First-principles data

F-terminated Si(100)-(2×1) (one F per dimer atom), one impact of a neutral 50 eV Ar atom, incident along the normal, aimed at a point 0.1 Å from the middle of the widest gap between the top atoms, on a line that passes 1.89 Å from Si 1.2 Å below the top and 0.15 Å from Si 2.5 Å below the top, slab at 0 K, depths below the host's highest atom, negative above it by r²SCAN molecular dynamics (remark: one trajectory, not a mean) -> projectile's kinetic energy 0.8 fs into the simulation 50.03 eV, projectile's kinetic energy 5 fs into the simulation 50.01 eV, projectile's kinetic energy 9.2 fs into the simulation 49.94 eV, projectile's kinetic energy 13.4 fs into the simulation 49.84 eV, projectile's kinetic energy 17.6 fs into the simulation 49.33 eV, projectile's kinetic energy 21.8 fs into the simulation 47.09 eV